Computed values

With ωB97M-V//ωB97X-D3(BJ), we obtain for the gas-phase dissociative electron attachment e⁻ + GeMe2Br → GeMeBr⁻ + CH3 (remark: not checked against measurements) a 0 K thermochemical limit for the reaction of 0.59 eV.

Calculations on the gas-phase ion-pair process e⁻ + FSO3H → SO2F⁺ + OH⁻ + e⁻ (parent molecule: fluorosulfonic acid) with ωB97M-V//ωB97X-D3(BJ) (remark: not checked against measurements) yield a 0 K thermochemical limit for the reaction of 12.83 eV.

With CCSD(T)//ωB97X-D3(BJ), we obtain for the gas-phase electron-impact dissociative ionization e + HC3N → C2H⁺ + CN + 2e (parent molecule: cyanoacetylene) a 0 K thermochemical limit for the reaction of 18.08 eV.

Calculations on the gas-phase dissociative ionization e⁻ + ZnEt(OMe) → ZnEt⁺ + OCH3 + 2 e⁻ with r2SCAN-D4//ωB97X-D3(BJ) (remark: not checked against measurements) yield a 0 K thermochemical limit for the reaction of 10.54 eV.

Calculations on the gas-phase dissociative ionization e⁻ + TaO(OH)2 → TaO(OH)⁺ + OH + 2 e⁻ with CCSD(T)//ωB97X-D3(BJ) (remark: not checked against measurements) yield a 0 K thermochemical limit for the reaction of 13.10 eV.

With PBE0-D3(BJ)//ωB97X-D3(BJ), we obtain for the gas-phase ion-pair formation e⁻ + SnH2Br → SnHBr⁺ + H⁻ + e⁻ (remark: not checked against measurements) a 0 K thermochemical limit for the reaction of 9.84 eV.

Calculations on the reaction RhCl4(g) + e⁻ → RhCl3⁺(g) + Cl⁻(g) + e⁻ with B2GP-PLYP-D3(BJ)//ωB97X-D3(BJ) (remark: not checked against measurements; a ground state's spin is unsure) yield a 0 K thermochemical limit for the reaction of 8.31 eV.

With r2SCAN-D4//ωB97X-D3(BJ), we obtain for the gas-phase dissociative ionization e⁻ + Ru(C4H6)(CO) → Ru(CO) + 1,3-C4H6⁺ + 2 e⁻ (ligand: butadiene) (remark: not checked against measurements) a 0 K thermochemical limit for the reaction of 11.30 eV.

Calculations on the reaction TaH2Cl(g) + e⁻ → TaHCl⁻(g) + H(g) with r2SCAN-D4//ωB97X-D3(BJ) (remark: not checked against measurements; a ground state's spin is unsure) yield a 0 K thermochemical limit for the reaction of 2.11 eV.

Calculations on the ionizing collision of an electron with a free AlF(OH)2 molecule producing Al(OH)2 + F⁺ + 2e with PBE0-D3(BJ)//ωB97X-D3(BJ) (remark: not checked against measurements) yield a 0 K thermochemical limit for the reaction of 23.90 eV.

Calculations on the gas-phase ion-pair process e⁻ + HfO(OH) → HfO⁺ + OH⁻ + e⁻ with ωB97M-V//ωB97X-D3(BJ) (remark: not checked against measurements) yield a 0 K thermochemical limit for the reaction of 10.88 eV.

With r2SCAN-D4//ωB97X-D3(BJ), we obtain for F-atom loss on electron ionization of gaseous ZrHF (products: ZrH⁺ + F + 2 e⁻) (remark: not checked against measurements) a 0 K thermochemical limit for the reaction of 13.49 eV.

With B2GP-PLYP-D3(BJ)//ωB97X-D3(BJ), we obtain for the gas-phase dissociative ionization e⁻ + AlMe2(hfac) → AlMe(hfac)⁺ + CH3 + 2 e⁻ (hfac: hexafluoroacetylacetonato) (remark: not checked against measurements) a 0 K thermochemical limit for the reaction of 9.48 eV.

With r2SCAN-D4//ωB97X-D3(BJ), we obtain for the gas-phase ion-pair formation e⁻ + InMe2(OMe) → InMe(OMe)⁺ + CH3⁻ + e⁻ (remark: not checked against measurements) a 0 K thermochemical limit for the reaction of 9.13 eV.

With B2GP-PLYP-D3(BJ)//ωB97X-D3(BJ), we obtain for the gas-phase dissociative electron attachment e⁻ + Ru(allyl)Br(CO)3 → Ru(allyl)(CO)3⁻ + Br (remark: not checked against measurements) a 0 K thermochemical limit for the reaction of 0.67 eV.

With ωB97M-V//ωB97X-D3(BJ), we obtain for the gas-phase dissociative ionization e⁻ + SiF3(OCH2CF3) → SiF3⁺ + OCH2CF3 + 2 e⁻ (remark: not checked against measurements) a 0 K thermochemical limit for the reaction of 14.40 eV.